tetragonal CoIr (P4mm, #99) | PW91 (remark: doubtful: it includes the strain energy of another functional's geometry) | energy relative to the P4/nmm order with 17% unlike pairs: -1.300 meV/atom